Calculated properties

According to DFT-PBEsol, a B_Ge center in Cu2GeS3 (space group Imm2) (1 in 5) has a D(E) averaged from about 0.4 eV below to about 0.4 eV above E_F of 0.230 states/eV per atom. According to vdW-DF3-opt2, Ga5Al3N5P3 (space group P3m1) has a D(E) averaged from about 0.4 eV below to about 0.4 eV above E_F of 0.063 states/eV per atom. According to DFT-PBEsol, Ni8Sn2Sb (space group Immm) has a D(E) averaged from about 0.4 eV below to about 0.4 eV above E_F of 0.790 states/eV per atom. According to DFT-PBEsol, a Ga_Zn center in La2Pt3Zn2 (space group P2_1/m) (1 in 8) has a D(E) averaged from about 0.4 eV below to about 0.4 eV above E_F of 0.528 states/eV per atom. At the r²SCAN+SOC level, Zr6FeSi2 (space group P31m) shows a D(E) averaged from about 0.4 eV below to about 0.4 eV above E_F of 1.009 states/eV per atom. At the EV93 level, a Co_Ni center (next to 2 Fe, 2 Mn and 8 Ni) in MnFeNi6 (space group P4/mmm) (1 in 24) shows a D(E) averaged from about 0.4 eV below to about 0.4 eV above E_F of 0.723 states/eV per atom, a spin polarization ratio near the Fermi energy of -30.11 %, a total spin magnetic moment of the cell of 41.04 μ_B and a highest spin magnetic moment among all atomic sites of 3.353 μ_B. According to rVV10, a neutral V_Se center (site 3 of 9) in Pt5Se9Te (space group P3m1) (45-atom cell) has a D(E) averaged from about 0.4 eV below to about 0.4 eV above E_F of 0.332 states/eV per atom. According to DFT-PBEsol, a Nb_Ti center (site 5 of 5) in Ti5Ga11 (space group P4mm) (20% Nb) has a D(E) averaged from about 0.4 eV below to about 0.4 eV above E_F of 0.408 states/eV per atom. According to MS1, TaNbS4 (space group I41md) has a D(E) averaged from about 0.4 eV below to about 0.4 eV above E_F of 0.500 states/eV per atom. According to DFT-HSE06, a neutral V_Co center in CoPtNi3Al3 (space group P4mm) (32-atom cell) has a D(E) averaged from about 0.4 eV below to about 0.4 eV above E_F of 0.366 states/eV per atom. At the DFT-r2SCAN level, Ag3Ga2Al6 (space group R-3m) (remark: doubtful) shows a D(E) averaged from about 0.4 eV below to about 0.4 eV above E_F of 0.315 states/eV per atom. At the DFT-r2SCAN level, a Fe_Pd center (site 1 of 7) in Pd13Au3 (space group Amm2) (1 in 26) shows a D(E) averaged from about 0.4 eV below to about 0.4 eV above E_F of 1.091 states/eV per atom, a spin polarization ratio near the Fermi energy of -30.30 % and a highest spin magnetic moment among all atomic sites of 3.654 μ_B.